{"compound": "amorphous Ga-Zn-O with Ga:Zn = 5:1", "system": "O atom (neighbours Ga at 1.82 Å (which has 4 O), Ga at 1.84 Å (5 O), Ga at 2.31 Å (5 O); 3.41 Å from the defect) at an O vacancy holding one H (charge +1; as H on metal; the missing O was bonded to 3 Ga; nearest metals Ga at 1.6 Å, Ga at 1.9 Å, Ga at 2.3 Å, Ga at 3.2 Å and Ga at 3.6 Å)", "method": "r2SCAN meta-GGA", "remark": "not checked against measurements; a learned potential made the glass; includes a lasting rearrangement of the glass; without the cell's charged background, about 0.2 eV higher per unit of positive charge; with the core hole its sign may differ", "O 1s XPS binding energy shift (initial-state approximation) referenced to the mean of all O sites in the defect-free film [eV]": -0.59, "change in the atom's initial-state O 1s binding energy on introducing the defect [eV]": 0.91}
{"compound": "amorphous In-Zn-O with In:Zn = 1:3", "system": "O atom (bonded to 4 Zn; 3.74 Å from the defect) at an O vacancy with one H 2.1 Å away (charge -1; as H on metal; the missing O was bonded to 2 In and 2 Zn; the metals nearest to the vacant site are Zn at 1.7 Å, In at 2.0 Å, Zn at 2.3 Å, In at 2.6 Å and Zn at 2.6 Å)", "method": "r2SCAN meta-GGA", "remark": "not checked against measurements; a learned potential made the glass; it may ionize in a larger cell; metals trap two of the electrons, and in HSE06 such forms are almost never as stable as charge +1; without the cell's charged background, about 0.2 eV higher per unit of positive charge; with the core hole its sign may differ", "O 1s XPS binding energy shift (initial-state approximation) referenced to the mean of all O sites in the defect-free film [eV]": -0.20, "change in the atom's initial-state O 1s binding energy on introducing the defect [eV]": 0.02}
{"compound": "a-InGaZnO (In:Ga:Zn = 1:1:2)", "system": "O atom (bonded to 1 In, 1 Ga and 2 Zn; 3.03 Å from the defect) at an O vacancy (charge +2; the missing O was bonded to 4 In; nearest metals In at 2.3 Å, In at 2.4 Å, In at 2.4 Å, Zn at 2.8 Å and In at 3.3 Å)", "method": "r2SCAN meta-GGA", "remark": "not checked against measurements; a learned potential made the glass; includes a lasting rearrangement of the glass; without the cell's charged background, about 0.2 eV higher per unit of positive charge; with the core hole its sign may differ", "O 1s XPS binding energy shift (initial-state approximation) referenced to the mean of all O sites in the defect-free film [eV]": -0.07, "change in the atom's initial-state O 1s binding energy on introducing the defect [eV]": 0.19}
{"compound": "a-InGaZnO (In:Ga:Zn = 1:1:4)", "system": "O atom (bonded to 1 In, 1 Ga and 2 Zn; 3.50 Å from the defect) at an O vacancy with one H 3.6 Å away (charge -1; as H on metal; the missing O was bonded to 2 In and 2 Zn; the metals nearest to the vacant site are In at 1.8 Å, In at 2.1 Å, Zn at 2.3 Å, Zn at 2.4 Å and In at 3.5 Å)", "method": "r2SCAN meta-GGA", "remark": "not checked against measurements; a learned potential made the glass; it may ionize in a larger cell; metals trap two of the electrons, and in HSE06 such forms are almost never as stable as charge +1; without the cell's charged background, about 0.2 eV higher per unit of positive charge; with the core hole its sign may differ", "O 1s XPS binding energy shift (initial-state approximation) referenced to the mean of all O sites in the defect-free film [eV]": 0.18, "change in the atom's initial-state O 1s binding energy on introducing the defect [eV]": 0.09}
{"compound": "amorphous In-Ga-O with In:Ga = 2:1", "system": "O atom (bonded to 2 In and 1 Ga; 1.54 Å from the defect) at interstitial H (charge +1; as a hydroxyl; nearest metals In at 2.5 Å, In at 2.6 Å, In at 2.8 Å, Ga at 2.8 Å and In at 3.1 Å)", "method": "r2SCAN meta-GGA", "remark": "not checked against measurements; a learned potential made the glass; without the cell's charged background, about 0.2 eV higher per unit of positive charge; with the core hole its sign may differ", "O 1s XPS binding energy shift (initial-state approximation) referenced to the mean of all O sites in the defect-free film [eV]": -0.05, "change in the atom's initial-state O 1s binding energy on introducing the defect [eV]": 0.42}
{"compound": "amorphous Ga-Zn oxide (Ga:Zn = 1:1)", "system": "O atom (neighbours Ga at 1.84 Å (which has 4 O), Zn at 1.99 Å (5 O), Zn at 2.05 Å (4 O), Zn at 2.11 Å (4 O)), defect-free, quenched sample 7", "method": "r2SCAN meta-GGA", "remark": "not checked against measurements; a learned potential made the glass", "O 1s XPS binding energy shift (initial-state approximation) referenced to the mean of all O sites in the defect-free film [eV]": -0.08}
{"compound": "a-InGaZnO (In:Ga:Zn = 3:1:1)", "system": "O atom (bonded to 1 In and 2 Ga; to 2 In and 2 Ga without the defect; 3.63 Å from the defect) at an O vacancy (charge 0; the missing O was bonded to 4 In; nearest metals In at 1.8 Å, In at 1.9 Å, In at 2.3 Å, In at 2.8 Å and Zn at 3.8 Å)", "method": "r2SCAN meta-GGA", "remark": "not checked against measurements; a learned potential made the glass; the structure isn't a minimum in HSE06; includes a lasting rearrangement of the glass; with the core hole its sign may differ", "O 1s XPS binding energy shift (initial-state approximation) referenced to the mean of all O sites in the defect-free film [eV]": 0.01, "change in the atom's initial-state O 1s binding energy on introducing the defect [eV]": -0.47}
{"compound": "amorphous In-Ga-Zn oxide (In:Ga:Zn = 3:2:1)", "system": "O atom (bonded to 2 In and 2 Ga; 3.07 Å from the defect) at an O vacancy (charge 0; the missing O was bonded to 1 In, 1 Ga and 1 Zn; nearest metals Zn at 1.6 Å, Ga at 1.6 Å, In at 2.2 Å, Ga at 3.2 Å and Ga at 3.7 Å)", "method": "r2SCAN meta-GGA", "remark": "not checked against measurements; a learned potential made the glass; with the core hole its sign may differ", "O 1s XPS binding energy shift (initial-state approximation) referenced to the mean of all O sites in the defect-free film [eV]": 0.48, "change in the atom's initial-state O 1s binding energy on introducing the defect [eV]": 0.10}
{"compound": "amorphous In-Zn oxide (In:Zn = 1:5)", "system": "O atom (bonded to 2 In and 2 Zn; 3.66 Å from the defect) at an O vacancy (charge +2; the missing O was bonded to 1 In and 3 Zn; nearest metals Zn at 2.2 Å, In at 2.3 Å, Zn at 2.3 Å, Zn at 2.5 Å and Zn at 3.3 Å)", "method": "r2SCAN meta-GGA", "remark": "not checked against measurements; a learned potential made the glass; without the cell's charged background, about 0.2 eV higher per unit of positive charge; with the core hole its sign may differ", "O 1s XPS binding energy shift (initial-state approximation) referenced to the mean of all O sites in the defect-free film [eV]": -0.16, "change in the atom's initial-state O 1s binding energy on introducing the defect [eV]": 0.20}
{"compound": "amorphous In-Ga-O with In:Ga = 1:2", "system": "O atom (bonded to 2 In and 1 Ga; 2.93 Å from the defect) at an O vacancy holding one H (charge +1; as H on metal; the missing O was bonded to 2 In and 1 Ga; nearest metals Ga at 1.9 Å, In at 2.7 Å, Ga at 3.0 Å, Ga at 3.2 Å and In at 3.2 Å)", "method": "r2SCAN meta-GGA", "remark": "not checked against measurements; a learned potential made the glass; without the cell's charged background, about 0.2 eV higher per unit of positive charge; with the core hole its sign may differ", "O 1s XPS binding energy shift (initial-state approximation) referenced to the mean of all O sites in the defect-free film [eV]": 0.04, "change in the atom's initial-state O 1s binding energy on introducing the defect [eV]": 0.17}
{"compound": "a-InGaZnO (In:Ga:Zn = 1:4:1)", "system": "O atom (bonded to 1 In and 2 Ga; 3.00 Å from the defect) at an O vacancy (charge +2; the missing O was bonded to 2 Ga and 1 Zn; nearest metals Ga at 2.3 Å, Zn at 2.4 Å, Ga at 2.6 Å, Ga at 3.5 Å and Ga at 3.6 Å)", "method": "r2SCAN meta-GGA", "remark": "not checked against measurements; a learned potential made the glass; without the cell's charged background, about 0.2 eV higher per unit of positive charge; with the core hole its sign may differ", "O 1s XPS binding energy shift (initial-state approximation) referenced to the mean of all O sites in the defect-free film [eV]": 0.26, "change in the atom's initial-state O 1s binding energy on introducing the defect [eV]": 0.37}
{"compound": "a-Ga2O3", "system": "O atom (bonded to 3 Ga; 3.21 Å from the defect) at interstitial H (charge +1; as a hydroxyl; nearest metals Ga at 2.4 Å, Ga at 2.7 Å, Ga at 3.1 Å, Ga at 3.3 Å and Ga at 3.3 Å)", "method": "r2SCAN meta-GGA", "remark": "not checked against measurements; a learned potential made the glass; without the cell's charged background, about 0.2 eV higher per unit of positive charge; with the core hole its sign may differ", "O 1s XPS binding energy shift (initial-state approximation) referenced to the mean of all O sites in the defect-free film [eV]": 0.65, "change in the atom's initial-state O 1s binding energy on introducing the defect [eV]": 0.10}
{"compound": "a-InGaZnO (In:Ga:Zn = 1:3:6)", "system": "interstitial H (charge -1; with two electrons trapped on metals)", "method": "r2SCAN meta-GGA", "remark": "not checked against measurements; a learned potential made the glass; without the cell's charged background, about 0.2 eV higher per unit of positive charge; with the core hole its sign may differ; some sites may ionize in a larger cell; some sites include a lasting rearrangement of the glass; most sites are probably less stable than at charge +1", "average over 32 defect sites of the mean initial-state O 1s core-level binding-energy shift of non-hydroxyl O atoms within 4 Å of the defect, relative to the same atoms without the defect [eV]": -0.09, "initial-state ΔEB(O 1s) (mean for non-hydroxyl O within 4 Å of the defect, referenced to the same atoms in the defect-free cell, lowest of 32 sites) [eV]": -0.34, "highest of 32 per-site averages of the initial-state O 1s XPS binding energy shift for non-hydroxyl oxygen within 4 Å of the defect, with respect to the same atoms in its absence [eV]": 0.17}
{"compound": "a-InGaZnO (In:Ga:Zn = 4:1:1)", "system": "O atom (bonded to 4 In; 2.96 Å from the defect) at interstitial H (charge +1; as a hydroxyl; nearest metals In at 2.5 Å, In at 2.6 Å, In at 2.6 Å, In at 2.7 Å and Ga at 2.8 Å)", "method": "r2SCAN meta-GGA", "remark": "not checked against measurements; a learned potential made the glass; without the cell's charged background, about 0.2 eV higher per unit of positive charge; with the core hole its sign may differ", "O 1s XPS binding energy shift (initial-state approximation) referenced to the mean of all O sites in the defect-free film [eV]": 0.12, "change in the atom's initial-state O 1s binding energy on introducing the defect [eV]": -0.05}
{"compound": "amorphous In-Zn-O with In:Zn = 1:2", "system": "O atom (bonded to 4 Zn; to 1 In and 4 Zn without the defect; 2.50 Å from the defect) at an O vacancy (charge +2; the missing O was bonded to 3 Zn; nearest metals Zn at 2.1 Å, Zn at 2.2 Å, Zn at 2.8 Å, Zn at 2.8 Å and Zn at 3.2 Å)", "method": "r2SCAN meta-GGA", "remark": "not checked against measurements; a learned potential made the glass; without the cell's charged background, about 0.2 eV higher per unit of positive charge; with the core hole its sign may differ", "O 1s XPS binding energy shift (initial-state approximation) referenced to the mean of all O sites in the defect-free film [eV]": 0.31, "change in the atom's initial-state O 1s binding energy on introducing the defect [eV]": 0.33}
{"compound": "amorphous Ga-Zn-O with Ga:Zn = 2:1", "system": "O atom (bonded to 3 Ga; 2.79 Å from the defect) at interstitial H (charge -1; as H on metal; nearest metals Ga at 1.5 Å, Zn at 2.2 Å, Ga at 2.7 Å, Ga at 3.2 Å and Zn at 3.7 Å)", "method": "r2SCAN meta-GGA", "remark": "not checked against measurements; a learned potential made the glass; usually not the lowest form at this charge; without the cell's charged background, about 0.2 eV higher per unit of positive charge; with the core hole its sign may differ", "O 1s XPS binding energy shift (initial-state approximation) referenced to the mean of all O sites in the defect-free film [eV]": 0.05, "change in the atom's initial-state O 1s binding energy on introducing the defect [eV]": -0.29}
{"compound": "amorphous In-Ga oxide (In:Ga = 1:1)", "system": "O atom (bonded to 2 In and 1 Ga; 2.99 Å from the defect) at an O vacancy (charge 0; the missing O was bonded to 3 Ga; nearest metals Ga at 1.4 Å, Ga at 1.9 Å, Ga at 2.3 Å, In at 3.4 Å and Ga at 3.7 Å)", "method": "r2SCAN meta-GGA", "remark": "not checked against measurements; a learned potential made the glass; with the core hole its sign may differ", "O 1s XPS binding energy shift (initial-state approximation) referenced to the mean of all O sites in the defect-free film [eV]": -0.41, "change in the atom's initial-state O 1s binding energy on introducing the defect [eV]": -0.20}
{"compound": "a-InGaZnO (In:Ga:Zn = 2:1:3)", "system": "O atom (bonded to 2 In and 2 Zn; to 1 In and 3 Zn without the defect; 3.74 Å from the defect) at an O vacancy (charge +2; the missing O was bonded to 1 Ga and 3 Zn; nearest metals Zn at 2.3 Å, Zn at 2.4 Å, Zn at 2.6 Å, Ga at 3.0 Å and Zn at 3.4 Å)", "method": "r2SCAN meta-GGA", "remark": "not checked against measurements; a learned potential made the glass; without the cell's charged background, about 0.2 eV higher per unit of positive charge; with the core hole its sign may differ", "O 1s XPS binding energy shift (initial-state approximation) referenced to the mean of all O sites in the defect-free film [eV]": -0.07, "change in the atom's initial-state O 1s binding energy on introducing the defect [eV]": 0.32}
{"compound": "amorphous InGaZnO4 (cooled at 3 K/ps)", "system": "O atom (neighbours Zn at 1.90 Å (which has 5 O), Zn at 2.00 Å (4 O), In at 2.13 Å (5 O); 2.42 Å from the defect) at an O vacancy with one H 2.4 Å away (charge -1; as H on metal; the missing O was bonded to 2 Ga and 1 Zn; the metals nearest to the vacant site are Zn at 1.4 Å, Ga at 1.4 Å, Ga at 2.0 Å, Zn at 3.4 Å and Zn at 3.7 Å)", "method": "r2SCAN meta-GGA", "remark": "not checked against measurements; a learned potential made the glass; it may ionize in a larger cell; metals trap two of the electrons, and in HSE06 such forms are almost never as stable as charge +1; without the cell's charged background, about 0.2 eV higher per unit of positive charge; with the core hole its sign may differ", "O 1s XPS binding energy shift (initial-state approximation) referenced to the mean of all O sites in the defect-free film [eV]": -0.90, "change in the atom's initial-state O 1s binding energy on introducing the defect [eV]": -0.55}
{"compound": "amorphous Ga-Zn oxide (Ga:Zn = 1:5)", "system": "O atom (neighbours Zn at 1.94 Å (which has 4 O), Zn at 2.02 Å (4 O), Zn at 2.07 Å (4 O), Zn at 2.10 Å (4 O), Zn at 2.28 Å (5 O); 2.67 Å from the defect) at interstitial H (charge -1; as H on metal; nearest metals Zn at 1.7 Å, Zn at 1.8 Å, Zn at 2.8 Å, Zn at 3.3 Å and Zn at 3.4 Å)", "method": "r2SCAN meta-GGA", "remark": "not checked against measurements; a learned potential made the glass; usually not the lowest form at this charge; without the cell's charged background, about 0.2 eV higher per unit of positive charge; with the core hole its sign may differ", "O 1s XPS binding energy shift (initial-state approximation) referenced to the mean of all O sites in the defect-free film [eV]": -0.50, "change in the atom's initial-state O 1s binding energy on introducing the defect [eV]": -0.53}
{"compound": "a-InGaZnO (In:Ga:Zn = 1:2:1)", "system": "O atom (bonded to 1 In and 2 Ga; 3.86 Å from the defect) at an O vacancy with one H 2.4 Å away (charge -1; as H on metal; the missing O was bonded to 3 Ga; the metals nearest to the vacant site are Ga at 1.4 Å, Zn at 2.0 Å, Ga at 2.3 Å, Zn at 3.0 Å and Ga at 3.2 Å)", "method": "r2SCAN meta-GGA", "remark": "not checked against measurements; a learned potential made the glass; metals trap two of the electrons, and in HSE06 such forms are almost never as stable as charge +1; without the cell's charged background, about 0.2 eV higher per unit of positive charge; with the core hole its sign may differ", "O 1s XPS binding energy shift (initial-state approximation) referenced to the mean of all O sites in the defect-free film [eV]": -0.08, "change in the atom's initial-state O 1s binding energy on introducing the defect [eV]": 0.11}
{"compound": "amorphous In-Zn-O with In:Zn = 2:1", "system": "O atom (bonded to 2 In and 1 Zn; to 2 In and 2 Zn without the defect; 3.46 Å from the defect) at interstitial H (charge -1; as a hydroxyl; nearest metals Zn at 2.4 Å, In at 2.5 Å, Zn at 2.6 Å, In at 2.8 Å and In at 3.1 Å)", "method": "r2SCAN meta-GGA", "remark": "not checked against measurements; a learned potential made the glass; metals trap two of the electrons, and in HSE06 such forms are almost never as stable as charge +1; includes a lasting rearrangement of the glass; without the cell's charged background, about 0.2 eV higher per unit of positive charge; with the core hole its sign may differ", "O 1s XPS binding energy shift (initial-state approximation) referenced to the mean of all O sites in the defect-free film [eV]": -0.19, "change in the atom's initial-state O 1s binding energy on introducing the defect [eV]": -0.06}
{"compound": "amorphous Ga-Zn-O with Ga:Zn = 1:2", "system": "O atom (bonded to 4 Zn; 3.46 Å from the defect) at an O vacancy (charge +2; the missing O was bonded to 3 Zn; nearest metals Zn at 2.1 Å, Zn at 2.7 Å, Zn at 2.7 Å, Ga at 3.2 Å and Zn at 3.3 Å)", "method": "r2SCAN meta-GGA", "remark": "not checked against measurements; a learned potential made the glass; includes a lasting rearrangement of the glass; without the cell's charged background, about 0.2 eV higher per unit of positive charge; with the core hole its sign may differ", "O 1s XPS binding energy shift (initial-state approximation) referenced to the mean of all O sites in the defect-free film [eV]": 0.29, "change in the atom's initial-state O 1s binding energy on introducing the defect [eV]": 0.65}
{"compound": "amorphous In-Zn-O with In:Zn = 5:1", "system": "O atom (bonded to 4 In; 2.95 Å from the defect) at an O vacancy (charge 0; the missing O was bonded to 3 In; nearest metals In at 1.8 Å, In at 1.9 Å, In at 2.2 Å, Zn at 3.4 Å and Zn at 3.5 Å)", "method": "r2SCAN meta-GGA", "remark": "not checked against measurements; a learned potential made the glass; it may ionize in a larger cell; includes a lasting rearrangement of the glass; with the core hole its sign may differ", "O 1s XPS binding energy shift (initial-state approximation) referenced to the mean of all O sites in the defect-free film [eV]": 0.14, "change in the atom's initial-state O 1s binding energy on introducing the defect [eV]": 0.25}
{"compound": "amorphous In-Ga-O with In:Ga = 1:5", "system": "O atom (bonded to 1 In and 2 Ga; to 1 In and 3 Ga without the defect; 3.28 Å from the defect) at interstitial H (charge +1; as a hydroxyl; nearest metals Ga at 2.4 Å, Ga at 2.6 Å, Ga at 2.9 Å, Ga at 2.9 Å and In at 3.1 Å)", "method": "r2SCAN meta-GGA", "remark": "not checked against measurements; a learned potential made the glass; includes a lasting rearrangement of the glass; without the cell's charged background, about 0.2 eV higher per unit of positive charge; with the core hole its sign may differ", "O 1s XPS binding energy shift (initial-state approximation) referenced to the mean of all O sites in the defect-free film [eV]": -0.16, "change in the atom's initial-state O 1s binding energy on introducing the defect [eV]": -0.28}